[PBEsol] BN: monolayer hexagonal BN with 1 C, 1 O and 1 H added, and 1 B and 2 N removed, structure 36d8c9: total energy change from the initial state = -2.69 eV
[r²SCAN+rVV10] CdHg2S4Zn (#6): ΔHf = -0.5 eV atom⁻¹
[r²SCAN+U] FeMnO6Sr2 (#225): ΔHf = -2.4 eV atom⁻¹
[r²SCAN+rVV10] BaSi2 (#191), (11-21) surface plane: surface energy σ = 0.6 J/m^2
[r²SCAN+rVV10] CuI3Pb (#12): magnetic moment per atom = 0.0 μB per atom
[GGA-PBE] Au3Ca5 (#140): density = 5.80 g cm⁻³, E_hull (compound itself excluded from the hull) = -3 meV/atom, cohesive energy Ec = 3.03 eV atom⁻¹, density of states at the Fermi energy = 0.59 per eV per atom
[r²SCAN] AsTi (#194), (10-11) surface plane: surface energy σ = 1.3 J/m^2
[RPBE] Pd(111), 50 °C: min. ΔEex with the 2nd layer = 0.00 eV, ΔE for CO adsorption = -1.64 eV
[optB86b-vdW] Br2CSc2 (#164): V/N = 20 Å³/atom
[r²SCAN] pseudowollastonite (CaSiO3) (C2/c): ΔHf = -3.3 eV atom⁻¹ [experiment: CaSiO3 (phase not stated): formation enthalpy -378.6 kcal/mol (298 K)]
[r²SCAN+rVV10] HLaRh (#63), (111) surface plane: surface energy σ = 0.8 J/m^2
[r²SCAN+rVV10] GaI2Na (#63), (010) surface plane: surface energy σ = 0.2 J/m^2